formula, space group, system, method, remark, result
wurtzite aluminum nitride, -, "germanium incorporated on the aluminum sublattice adjacent to titanium incorporated on the aluminum sublattice, charge -1, spin 1/2, about Cs symmetry, nucleus: Ti with 4 N at 1.88 to 2.20 Å and 1 Ge at 2.62 Å, part of the defect and with the most spin", DD-PBE0 on HSE06 geometries, "transition-metal guests' couplings missed their lab check; much of the isotropic part may be the PAW potential's error; the orbital term is left out, and may be large", ⁴⁷Ti isotropic hyperfine coupling constant 34.4 MHz
4H-silicon carbide, -, "magnesium incorporated on the silicon sublattice adjacent to titanium incorporated on the silicon sublattice, 4H polytype, charge -1, spin 1/2, on the quasi-cubic site of Si and the quasi-cubic site of Si, about C1 symmetry, nucleus: Ti with 4 C at 1.92 to 2.03 Å, part of the defect, 4.97 Å from the atom with the most spin", PBEsol on HSE06 geometries, "transition-metal guests' couplings missed their lab check; much of the isotropic part may be the PAW potential's error; the orbital term is left out, and may be large", ⁴⁷Ti isotropic hyperfine coupling constant 1.23 MHz
rutile titanium dioxide, -, "ruthenium incorporated on the titanium sublattice, charge 0, spin 1, about D2h symmetry, nucleus: Ti with 6 O at 1.91 to 1.99 Å, 3.59 Å from the atom with the most spin, mean of 4 alike", r2SCAN on HSE06 geometries, hardly checked against measurements for such a metal; in a test radical the isotropic part was over 25% off the all-electron value, ⁴⁷Ti isotropic hyperfine coupling constant -0.49 MHz; dipolar hyperfine constant T for ⁴⁷Ti (A∥ = a_iso + 2T) -0.29 MHz
periclase (magnesium oxide), -, "gallium incorporated on the magnesium sublattice adjacent to titanium incorporated on the magnesium sublattice, charge -1, spin 1, about C2v symmetry, nucleus: Ti with 6 O at 2.16 to 2.28 Å, part of the defect and with the most spin", DD-PBE0 on HSE06 geometries, "transition-metal guests' couplings missed their lab check; much of the isotropic part may be the PAW potential's error; the orbital term is left out, and may be large", ⁴⁷Ti isotropic hyperfine coupling constant 38.2 MHz
zinc-blende GaAs, F-43m, "Ti on Ga's site, charge 0, spin 1/2, about D2d symmetry, nucleus: Ti with 4 As at 2.51 to 2.52 Å, part of the defect and with the most spin", hybrid DFT (HSE06), "transition-metal guests' couplings missed their lab check; much of the isotropic part may be the PAW potential's error; the orbital term is left out, and may be large", ⁴⁷Ti isotropic hyperfine coupling constant 25.7 MHz
monoclinic zirconia, "P21/c, monoclinic", "fluorine incorporated on the oxygen sublattice adjacent to titanium incorporated on the zirconium sublattice, charge 0, spin 1/2, on the O site with 3 Zr at a mean 2.09 Å, about C1 symmetry, nucleus: Ti with 6 O at 2.03 to 2.27 Å and 1 F at 2.14 Å, part of the defect and with the most spin", hybrid DFT (HSE06), "transition-metal guests' couplings missed their lab check; much of the isotropic part may be the PAW potential's error; the orbital term is left out, and may be large", ⁴⁷Ti isotropic hyperfine coupling constant 45.5 MHz
cubic yttrium oxide, -, "titanium incorporated on the yttrium sublattice, charge +2, spin 1/2, on the Y site with 6 O at a mean 2.28 Å, about C1 symmetry, nucleus: Ti with 5 O at 1.85 to 2.13 Å, part of the defect, 2.93 Å from the atom with the most spin", PBEsol on HSE06 geometries, transition-metal guests' couplings missed their lab check, ⁴⁷Ti isotropic hyperfine coupling constant 0.49 MHz; dipolar hyperfine constant T for ⁴⁷Ti (A∥ = a_iso + 2T) 0.06 MHz
antiferrodistortive strontium titanate, -, "molybdenum incorporated on the titanium sublattice, charge 0, spin 1, about C4h symmetry, nucleus: Ti with 6 O at 1.88 to 1.99 Å, 3.9 Å from the atom with the most spin, mean of 2 alike", DD-PBE0 on HSE06 geometries, "hardly checked against measurements for such a metal; much of the isotropic part may be the PAW potential's error; some of the distortion may be the host's own; the orbital term is left out, and may be large", ⁴⁷Ti isotropic hyperfine coupling constant 2.26 MHz
zircon-type hafnium silicate, -, "aluminum incorporated on the silicon sublattice adjacent to titanium incorporated on the hafnium sublattice, charge 0, spin 1/2, about Cs symmetry, nucleus: Ti with 8 O at 1.93 to 2.31 Å, part of the defect, 2.12 Å from the atom with the most spin", PBEsol on HSE06 geometries, transition-metal guests' couplings missed their lab check, ⁴⁷Ti isotropic hyperfine coupling constant 1.59 MHz; dipolar hyperfine constant T for ⁴⁷Ti (A∥ = a_iso + 2T) -0.09 MHz
cubic BN (boron nitride), "F-43m, cubic", "titanium incorporated on the boron sublattice, charge -1, spin 1, about Td symmetry, nucleus: Ti with 4 N at 1.89 Å, part of the defect and with the most spin", r2SCAN on HSE06 geometries, "transition-metal guests' couplings missed their lab check; much of the isotropic part may be the PAW potential's error; the orbital term is left out, and may be large; in a test radical the isotropic part was over 25% off the all-electron value", ⁴⁷Ti isotropic hyperfine coupling constant 24.7 MHz